{"compound": "a-SiO2 surface at a coverage of 4.1 OH/nm²", "system": "band of the Si-O stretch of OH bonded to Si (mixed with the bend of OH bonded to Si; motion of the slab's own bonds; one mode per cell) at the reacting site after the step O-H* + SiCl4 → O-SiCl3* + HCl, simulation cell of 1.5 nm²", "method": "rev-vdW-DF2", "remark": "one small patch, and a learned potential made the glass; the product may have lower forms", "mean length of the stretching bonds [Å]": 1.644}
{"compound": "otherwise H-covered Si(001)-2×1", "system": "band of the C-C stretch of CH bonded to C and Si (one mode per cell) at the reacting site after the step C2H2(g) → C2H2* (at the two atoms of one dimer (bare Si and bare Si)), 2.4 nm² cell", "method": "PBEsol", "remark": "the product may have lower forms", "mean length of the stretching bonds [Å]": 1.356}
{"compound": "β-Si3N4(0001) functionalized with NH2 at 6.0/nm² and NH at 6.0/nm²", "system": "band of the antisymmetric Mo-F stretch of F bonded to Mo (mixed with the motion of the slab's own bonds; wag of NH2 bonded to Si; one mode per cell) at the reacting site after the step N-H* + MoF6 → N-MoF5* + HF, simulation cell of 1.5 nm²", "method": "r2SCAN+rVV10", "remark": "the product may have lower forms", "mean length of the stretching bonds [Å]": 1.899, "Cartesian force constant between the bond's two atoms (along the bond) [eV/Å²]": 16.8}